Task: estimate the B3LYP-D4/C-PCM result for the intermediate in the aqueous cleavage of the Si-O bond of SiF-O at a corner of the cube Si8O12, whose other corners bear H (a cluster model of SiO2) by H3PO4 (3 further explicit waters, etchant at 1 mol/L, associative path; at this point: adduct).
Answer: distance between the central Si and the leaving O 1.670 Å

Q: What does r2SCAN + Landauer transport give for Ta substituting for Ru at the Σ5 (310)[001] symmetric tilt grain boundary in CsCl-type RuAl (1.18 solute atoms per nm²) (remark: this method missed its lab check on pure metals' clean boundaries; may not be converged)?
A: The added area-specific resistance vs. the undoped boundary is 0.090 fΩ m², the resistance-area product is 2.48 fΩ m², the mean electron reflectivity is 76.4 % and the Landauer–Büttiker conductance per unit area is 0.3080 ×10¹⁵ S/m².

Q: What does r²SCAN give for missing O atom with S added, near the boundary of amorphous HfO2 on amorphous InGa3Zn2O8 (0.7 angstroms inside the InGa3Zn2O8 (amorphous) from interface 1) (remark: one site in one model; shallow levels aren't counted; includes a wider rearrangement of the stack)?
A: The thermodynamically stable charge state with E_F at the valence band maximum of amorphous InGa3Zn2O8 is 4 e and the stable charge state at the CBM of amorphous InGa3Zn2O8 is 0.00 e.

Task: estimate the B2GP-PLYP-D3(BJ)//ωB97X-D3(BJ) result for the gas-phase dissociative electron attachment e⁻ + Si(vinyl)F → Si(vinyl)⁻ + F (remark: not checked against measurements).
Answer: thermochemical threshold E_th(0 K) 5.23 eV

Q: What does transition-state theory on optB88-vdW//r2SCAN+rVV10 give for diethylzinc adsorbed on clean TiN(100) surface (1.16 nm² supercell) (remark: not checked against measurements)?
A: The molecular desorption activation energy from the local Arrhenius slope at 250 °C is 0.95 eV, the log10 of the first-order rate constant for molecular desorption in s⁻¹ at 150 °C is 6.0, the log10 of the first-order rate constant for molecular desorption in s⁻¹ at 250 °C is 8.1, the log10 of the first-order rate constant for molecular desorption in s⁻¹ at 350 °C is 9.6 and the log10 of the first-order rate constant for molecular desorption in s⁻¹ at 450 °C is 10.6.

Q: What does r2SCAN+rVV10 give for wurtzite Al0.75Sc0.25N with Hf on 6.25% of the cation sites and compensating vacancies on 2.08% of the cation sites ((0001) film at 0% biaxial strain, one quasi-random Al32Sc12Hf3N48 cell) (remark: the same calculation in HSE06 missed its lab check)?
A: The calculated VBM–CBM gap (counting any defect levels) is 2.86 eV.

Task: estimate the LAK ΔSCF on r2SCAN geometries result for a Ga atom (with a share of the trapped electrons; neighbours O at 1.82, 1.88 and 1.90 Å; nearest metal Zn at 2.59 Å; 1.62 Å from the defect) at an O vacancy (charge 0; the missing O was bonded to 2 Ga and 1 Zn; nearest metals Zn at 1.3 Å, Ga at 1.6 Å, Ga at 1.7 Å, Ga at 3.5 Å and In at 3.8 Å) in low-density amorphous structure of InGaZnO4 at 4.75 grams per cubic centimetre (remark: not checked against measurements; a learned potential made the glass).
Answer: XPS chemical shift ΔE_b of the Ga 2p level relative to its mean in the defect-free film -0.33 eV

Q: What does PBE0-D3(BJ)/SMD//B3LYP-D4 give for the aqueous cleavage of the Si-O bond of Si(OSi(OH)3)2F-OSi(OH)3 (a cluster model of SiO2) by water (in neat water with 3 additional explicit waters, associative route) (remark: this method missed its lab check)?
A: The free energy of the pre-reaction complex with respect to the isolated reactants at 25 °C is -14.0 kJ/mol, the Gibbs free energy of the first intermediate (adduct) relative to the separated reactants at 25 °C is 47.2 kJ/mol, the G(TS2) − G(separated reactants) for H transfer at 25 °C is 53.7 kJ/mol, the ΔG of the second intermediate vs. separated reactants (adduct, 25 °C) is 51.0 kJ/mol, the Gibbs energy ΔG of transition state 3 (hydrogen transfer step) with respect to infinitely separated reactants at 25 °C is 56.8 kJ/mol and the Gibbs free energy change for forming the third intermediate (adduct) from the isolated reactants at 25 °C is 53.2 kJ/mol.

Task: estimate the CCSD(T)//ωB97X-D3(BJ) result for the gas-phase dissociative electron attachment e⁻ + RuMe(CO)2 → Ru(CO)2⁻ + CH3 (remark: not checked against measurements).
Answer: thermochemical threshold E_th(0 K) 0.76 eV

Task: estimate the RPBE result for P substituting for Si at the coincidence interface of Si-terminated CoSi2(111) with Ru(0001) (one solute atom per 0.86 nm², matched at 7:13 surface cells, rotated by 5.2°, Ru strained by 2% and 2%) (remark: the same calculation in r2SCAN missed its lab check; an idealized interface, with no sites tried inside the Ru; the conductor would break within itself first).
Answer: Δ(2γ_int) per solute atom in the Rice-Wang model, solute on the CoSi2 fracture surface (negative = embrittling) -0.44 eV

Q: What does B2GP-PLYP-D3(BJ)//ωB97X-D3(BJ) give for the gas-phase dissociative electron attachment e⁻ + PtMe(cod) → Pt(cod)⁻ + CH3 (cod: 1,5-cyclooctadiene) (remark: not checked against measurements)?
A: The thermochemical threshold E_th(0 K) is 1.97 eV.

Q: What does RPBE on r2SCAN geometries give for vacancy-mediated magnesium diffusion in titanium trialuminide (I4/mmm, No. 139) (Al-site substitutional–vacancy pair, vacancy also on the Al site) (remark: not checked against measurements; an upper bound; activation energies built on it missed their lab check)?
A: The in-plane migration barrier, (001) plane is 1.18 eV, the upper limit on the migration energy for diffusion in all three dimensions is 1.61 eV and the highest transition-state energy among the impurity hops, referenced to the ground-state impurity–vacancy complex is 0.91 eV.